Computed values

Ti3RePd2 in P4/mmm | hybrid DFT (HSE06) | lowest Γ-point phonon frequency excluding acoustic modes (imaginary reported as negative) 58.03 cm^-1
Cd5HgSe4Te2 in P3m1, +3% strain applied along the [11-20] axis | DFT-PBEsol (remark: without LO-TO splitting) | maximum zone-center phonon frequency (no LO-TO splitting) 189 cm^-1
Cs2ZrBr3Cl3 in P1 | DFT (LDA) | mean atomic volume 29.4 Å³/atom
Ti4Si3Pd in P4/mmm | vdW-DF3-opt1 | mean atomic volume 14.4 Å³/atom
InGaS3 in Cmc21, -2% strain applied along the [100] axis | MACE-MPA-0+D3(BJ) (machine-learned potential) | lowest Γ-point phonon frequency excluding acoustic modes (imaginary reported as negative) 45.18 cm^-1
WAl5 in R32 | SCAN | density of states N(E) averaged over approximately EF ± 0.2 eV 0.250 states/eV per atom
CsAgSnCl6 in P312 | DFT (LDA) (remark: doubtful) | hole effective mass (harmonic mean over directions) 4.418 m0
Sc4Al3 in P6/mmm | optB88-vdW | formation energy from the elements -0.34 eV/atom